AlBNP [R3m], neutral V_P defect, supercell size: 64 atoms, reference: pure elements; HSE06+D3(BJ) (remark: doubtful: it includes the strain energy of another functional's geometry); defect formation enthalpy ΔHf: 5.73 eV
In8PAs3Sb4 [Pm], neutral As_Sb defect (site 4 of 4), supercell size: 32 atoms, reference: pure elements; PET-OMAD-S (machine-learned potential); defect formation enthalpy ΔHf: -0.25 eV
Ru3P2 [P-3m1], neutral V_P defect, 30-atom cell, P-rich growth conditions; DFT (PBEsol); defect formation enthalpy ΔHf: 4.41 eV
Sc2Ir5P2 [P4/mmm], neutral V_Ir defect (14-fold site), supercell size: 36 atoms, reference: pure elements; N12 (remark: doubtful: it includes the strain energy of another functional's geometry); defect formation enthalpy ΔHf: 2.29 eV
TaW3MoN5 [P3m1], neutral Mo_W defect (site 1 of 3), supercell size: 40 atoms, reference: pure elements; r2SCAN meta-GGA; defect formation enthalpy ΔHf: -0.52 eV
ZrPt2Se4Te2 [P3m1], neutral Se_Te defect (next to 3 Pt), supercell size: 36 atoms, reference: pure elements; PET-OMat-S (machine-learned potential) (remark: doubtful: it includes the strain energy of another functional's geometry); defect formation enthalpy ΔHf: -0.14 eV
Zn4SnGeO8 [C2/m], neutral Ge-on-Zn antisite (4-fold site), 28-atom cell, from the pure elements; BLYP (remark: doubtful: it includes the strain energy of another functional's geometry); defect formation enthalpy ΔHf: 2.53 eV
HfZr5N6 [P-6m2], neutral V_Hf defect, supercell size: 48 atoms, reference: pure elements; r2SCAN+SOC (remark: doubtful: it includes the strain energy of another functional's geometry); defect formation enthalpy ΔHf: 4.10 eV